When the C14H14CoN2O8 (0 0 1) surface [P-1] (terminated by a half layer of O over H, from the bulk band edges) is calculated with r²SCAN+rVV10, the electron affinity (EA) is 5.29 eV.